DFT results

D019 Co₃Pt | DFT (r2SCAN) | 450 nm reflectance 69 % | 550 nm reflectance 71 % | 633 nm reflectance 70 % | 650 nm reflectance 70 %
RhBi₃ (Pnma) | r2SCAN+rVV10 | distance between the nearest rhodium and bismuth atoms 2.76 Å
Y8AsP3Te4 (R-3m) | r2SCAN+rVV10 | ratio of absorption cross-section to particle volume for a small sphere suspended in water at wavelengths of 400 to 700 nm 11 μm²/μm³ | ratio of absorption cross-section to particle volume for a small sphere suspended in water at wavelengths of 700 to 1350 nm 14 μm²/μm³
V2O3F3 (P1) | r2SCAN+U | distance between the nearest vanadium and oxygen atoms 1.60 Å | distance between the nearest vanadium and fluorine atoms 1.84 Å
V₅Mn₄Co (P4/mmm) | DFT (r2SCAN) | real dielectric function ε1(633 nm) 6.7 | absorptive part ε2 of the complex permittivity for 633 nm light 20
Mn2Al5 (C2/m) | DFT (r2SCAN) | shear modulus G 69.4 GPa | modulus of elasticity 166 GPa | Poisson's ratio 0.19 | density 3.99 g/cm^3 | modulus of hydrostatic compression 89.6 GPa | universal elastic anisotropy index 0.24
Sr₂Pt₃ZnSb₄ (P4̄m2) | DFT (r2SCAN) | DOS at EF with SOC 0.30 per eV per atom
TbAuAl (Pnma) | DFT (r2SCAN) | 450 nm reflectance 45 % | 550 nm reflectance 52 % | 633 nm reflectance 58 % | 650 nm reflectance 58 %